First-principles data

compound & symmetry & case & functional & remark & result \\
\hline
clean (11-20)-oriented GaN surface & - & reaction SiH4(g) → SiH3* + H* (dissociative adsorption; SiH3 goes to the N atom and H to the Ga atom) at two bonded surface atoms (bare Ga and bare N), slab model with a 1.14 nm² lateral cell & RPBE//r2SCAN+rVV10 & r2SCAN+rVV10 missed its lab check on barriers & activation barrier from the adsorbed state 0.39 eV; apparent activation energy (TS relative to the separated reactants) 0.51 eV; reverse barrier height E_b,rev 1.43 eV; maximum uphill energy along the reaction pathway, from any state to any later one 0.51 eV \\
clean α-Al2O3(0001) surface with an adsorbed Au_4 cluster & - & before reaction with the surface & rev-vdW-DF2 & the same calculation in r2SCAN+rVV10 missed its lab check; the flat form isn't level & energy of the heaped or upright form less the flat-lying form 0.17 eV \\
Al-substituted rutile TiO2 (8-f.u. supercell, 2 Al_Ti, 1 oxygen vacancy) & - & most energetically favorable configuration examined, (001) film with -1% biaxial misfit strain, symmetry Cm, ideal rutile parent-cell axes a ≤ b, constant-strain monodomain response at 0 K & r2SCAN+rVV10 with PBEsol's Born charges and ε∞ & this method missed its lab check; undoped rutile TiO2 comes out much too soft & lowest principal static dielectric constant 27.3; principal static dielectric constant ε_2 (ε_1 ≤ ε_2 ≤ ε_3) 33.9; highest principal value of the static permittivity tensor 65.2 \\
B-Ta2O5 & - & Mn atom occupying a Ta lattice site & r2SCAN with HSE06 band edges & the carriers may be the host's own; a charge may not be stable; this method missed its lab check & highest stable charge state 2 e \\
β-Si3N4 & P63/m, #176 & Fe interstitial, spin-polarized, total moment 2 μB at charge state -2 and 1 μB at charge state -3 & HISS & the same atoms are lower as another defect; may be a broken-symmetry spin state; the carrier changes its orbital on the way; such barriers missed their lab check, and real ones can be far lower & height of the crossing point above the initial-state minimum in the configuration coordinate diagram, electron capture at q = -2 0.13 eV; Marcus activation energy for electron capture by the defect in charge state -2 0.11 eV \\
the aqueous conversion of [SiF5(H2O)]⁻ (octahedral, singlet) to [SiF5]⁻ (trigonal bipyramidal, singlet) & - & balanced by liquid water & ωB97M-V/SMD//B3LYP-D4 with no outer waters & not checked against measurements & standard Gibbs free energy change at 25 °C -6.5 kJ mol⁻¹ \\
amorphous phase of In-Ga-Zn-O with 3:2:1 cation stoichiometry & - & In atom (bonded to 5 O; 3.75 Å from the defect) at interstitial H (charge -1; as a hydroxyl; nearest metals In at 2.6 Å, In at 2.7 Å, In at 2.9 Å, In at 2.9 Å and Ga at 3.2 Å) & r²SCAN & not checked against measurements; a learned potential made the glass; it may ionize in a larger cell; metals trap two of the electrons, and in HSE06 such forms are almost never as stable as charge +1; without the cell's charged background, about 0.2 eV higher per unit of positive charge; with the core hole its sign may differ & initial-state chemical shift of the In 1s binding energy from its mean in the defect-free film -0.16 eV; initial-state In 1s core-level binding energy shift relative to the same atom in the defect-free structure -0.09 eV \\
amorphous phase of In-Ga-Zn-O with 4:2:3 cation stoichiometry & - & O atom (neighbours Zn at 2.00 Å (which has 5 O), In at 2.10 Å (5 O), In at 2.23 Å (5 O), In at 2.26 Å (6 O); 2.58 Å from the defect) at an O vacancy holding two H (charge 0; as two H on metals; the missing O was bonded to 3 In; nearest metals In at 2.0 Å, In at 2.2 Å, In at 2.3 Å, Ga at 3.0 Å and Zn at 3.1 Å) & r2SCAN ΔSCF & not checked against measurements; a learned potential made the glass & O 1s core-level binding energy shift relative to the O average in the defect-free film -0.60 eV \\
α-cristobalite SiO2(101) with 4.9 single silanols per nm² & - & band of the Si-O stretch of O bonded to Hf and Si (mixed with the Hf-O stretch of O bonded to Hf and Si; one mode per cell) at the reacting site before the step O-HfCl3* + NH3 → O-HfCl2(NH2)* + HCl (earlier: HfCl4 binds at O-H and loses Cl as HCl), 1.6 nm² cell & PBEsol & not checked against measurements & integrated IR absorption intensity per cell, polarised along the surface normal 340 km/mol \\
CoSi2 & Fm-3m, #225 & W atom occupying a Si lattice site & r2SCAN + defect scattering theory & not checked against measurements & residual resistivity per atomic percent in the dilute limit 12.6 μΩ cm per at.% \\
clean TiN(100) & - & reaction HfCl4 → HfCl3* + Cl* at a full inhibitor layer of pyridine (bound by pyridine → C5H4N* + ½ H2; 4.5 per nm²), less one molecule per cell,, supercell area 1.78 nm², p_gas = 10 Pa & transition-state theory on r2SCAN+rVV10 & not checked against measurements; an unconfirmed saddle; other bonds change too; with estimated vibrations & E_a(from adsorbed state, 250 °C) in the Arrhenius rate law 0.98 eV; lg(A/s⁻¹) for the forward reaction of the adsorbed reactant, T = 250 °C 13.1; log10 of the forward rate constant from the adsorbed state (s⁻¹) at 250 °C 3.7; log10 of the backward rate constant (s⁻¹) at 250 °C 5.2; base-10 logarithm of the per-site forward rate in s⁻¹ at 250 °C, assuming no reverse reaction 0.7 \\
V_Zn in the near-interface region of an amorphous Al2O3/amorphous InGaZn4O7 heterostructure & - & at a depth of 2.4 Å in amorphous InGaZn4O7 from interface 1 & HISS & one site in one model; shallow levels aren't counted; includes a wider rearrangement of the stack & stable charge state at the VBM of amorphous InGaZn4O7 0.00 e; equilibrium charge state at E_F = E_C in a-InGaZn4O7 -2 e \\
gaseous B(O)H & - & name: hydridooxoboron & ωB97X-D3(BJ) & - & zero-point energy 0.394 eV \\
the aqueous cleavage of the Si-F bond of Si(SiH3)3-F (a cluster model of silicon after a halogen's etch) by water (helped by F⁻) & - & 3 further explicit waters, etchant at 1 mol/L, associative path & PBE0-D3(BJ)/SMD//B3LYP-D4 & this method missed its lab check & relative Gibbs energy of the pre-reactive complex (25 °C, separated reactants as zero) 28.9 kJ mol⁻¹; Gibbs free energy of the first transition state (Si-O bond formation and 2 H transfers) relative to the separated reactants at 25 °C 49.5 kJ mol⁻¹; Gibbs free energy change for forming the intermediate adduct from the separated reactants at 25 °C 45.4 kJ mol⁻¹; ΔG‡(TS2) with respect to the separated reactants for Si–F bond scission at 25 °C 53.6 kJ mol⁻¹; product-complex free energy at 25 °C, referenced to the free reactants 13.2 kJ mol⁻¹ \\
Ga-N bond breaking by H2O, with assistance from NH3, in the water-solvated Ga(OH)2(H2O)-NHGa(OH)2(H2O) cluster model of GaN & - & 3 extra explicit H2O, [etchant] = 1 M, hydrolysis pathway & LC-ωPBE-D3(BJ)/SMD//B3LYP-D4 & this method missed its lab check; the metal has fewer neighbors than in many solids, so may react far more easily than its film; the metal may hold too few waters; ωB97M-V's barriers on metals are below measured ones; forms with a further bridge, which can be much lower, were left out & maximum Gibbs energy rise from the reactants or any minimum to a later transition state at 25 °C 70.2 kJ mol⁻¹; log10 of the Eyring rate constant per bond (s⁻¹) at 25 °C and 1 M etchant 0.5 \\
Ga-Zn-O in the amorphous phase (Ga:Zn at. ratio 5:1) & - & O vacancy (charge +1; the missing O was bonded to 2 Ga and 1 Zn; nearest metals Ga at 1.8 Å, Zn at 2.0 Å, Ga at 2.7 Å, Ga at 3.2 Å and Ga at 3.7 Å) & HSE06 & not checked against measurements; a learned potential made the glass & relative energy referenced to the average of the two adjacent charge states (if positive, not stable at any Fermi level) 0.37 eV \\
non-crystalline In2O3 & - & O atom (bonded to 4 In at 2.15 to 2.19 Å), quenched, defect-free, sample ID 1 & HSE06 on r2SCAN geometries & such values missed their lab check; a learned potential made the glass & ¹⁷O quadrupolar coupling constant C_Q 2.38 MHz \\
low-density amorphous InGaZnO4 (5.24 g/cm³) & - & O atom (neighbours Ga at 1.87 Å (which has 4 O), In at 2.06 Å (4 O), Zn at 2.14 Å (4 O); 2.46 Å from the defect) at an O vacancy (charge +2; the missing O was bonded to 2 Ga and 1 Zn; nearest metals Zn at 1.7 Å, Ga at 2.6 Å, Ga at 2.8 Å, Ga at 3.6 Å and Ga at 3.7 Å) & r²SCAN & such values missed their lab check; a learned potential made the glass; includes a lasting rearrangement of the glass & ¹⁷O quadrupolar coupling constant C_Q 7.07 MHz; asymmetry parameter η of the electric field gradient tensor 0.28 \\
Cu & Fm-3m & B-Cl pair (interstitial B and Cl on Cu's site), 108-site supercell & r²SCAN & not checked against measurements; the lone B has another site of nearly the same energy; only an order of magnitude, with no vibrational entropy & log₁₀ K_eq for the pairing reaction X + Y ⇌ XY at 100 °C (dilute limit, concentrations normalized per host atom) 2.9; log₁₀ K_eq for the pairing reaction X + Y ⇌ XY at 400 °C (dilute limit, concentrations normalized per host atom) 2.1 \\
reaction H2* → 2 H* on Ru(0001) precovered with 2.5 chd per nm² & - & 1.59 nm² cell, chd: 1,3-cyclohexadiene & RPBE//rev-vdW-DF2 & - & reverse E_a relative to isolated adsorbed products 0.67 eV; energy of the activated complex relative to the reactant in the gas phase 0.02 eV \\
In-Ga-O in the amorphous phase (In:Ga at. ratio 2:1) & - & O atom (bonded to 2 In and 1 Ga; 2.79 Å from the defect) at an O vacancy holding one H (charge +1; as H on metal; the missing O was bonded to 2 In and 1 Ga; nearest metals In at 2.0 Å, In at 2.1 Å, Ga at 2.8 Å, In at 3.1 Å and Ga at 3.2 Å) & LAK on r2SCAN geometries & such values missed their lab check; a learned potential made the glass; includes a lasting rearrangement of the glass & ¹⁷O quadrupolar coupling constant C_Q 5.44 MHz \\
ferroelectric o-phase (Pca21) Hf0.5Zr0.5O2 (001) layer between two grounded Mo (110) contacts & - & t_FE = 8 cation layers, cation-ordered, Mo (bcc) strained to the FE, abrupt interfaces, single domain, P referenced to Fm-3m fluorite & r2SCAN+rVV10 & the same calculation in HSE06 missed its lab check & electron Schottky barrier height with polarization pointing away from the interface 1.63 eV; electron barrier Φ_e at the interface with positive bound polarization charge 1.41 eV; p-type SBH (polarization away from the interface) 2.98 eV; hole SBH at the interface on the head side of the polarization vector 3.20 eV \\
gaseous YMe3⁺ & - & doublet, cation of: trimethylyttrium & ωB97X-D3(BJ) & - & zero-point energy 2.695 eV \\
the aqueous oxidation of the Si-Ge bond of SiHF2-GeH3 (a cluster model of SiGe) by peracetic acid & - & 3 further explicit waters, etchant at 1 mol/L, multistep oxidation & PBE0-D3(BJ)/SMD//B3LYP-D4 & this method missed its lab check; ωB97M-V's barriers for Ge and SiGe are far above those from measured etch rates & maximum Gibbs energy rise from the reactants or any minimum to a later transition state at 25 °C 40.3 kJ mol⁻¹; log10 of the Eyring rate constant per bond (s⁻¹) at 25 °C and 1 M etchant 5.7 \\